Computed values

r²SCAN predicts that Sn2Rh4Sr (P42/mnm, #136) has an average Bader volume of Sr of 18.1 Å^3, an average Bader volume of Rh of 18.9 Å^3 and an average Bader volume of Sn of 20.1 Å^3.